1. Np2RhCs2Se6 (space group P-1): r2SCAN+rVV10 magnitude of ms(Np) with SOC 3.23 μB, spin contribution to the total magnetic moment with SOC 6.75 μB per formula unit
2. Cr5FrS8 (space group C2/m): r²SCAN magnitude of ms(Cr) with SOC 2.73 μB